Simulation summary

compound & space group & method & calculated E$_{gap}$ [eV] \\
\hline
GaO$_6$PtTa & P4$_2$nm & HSE06 & 2.8 \\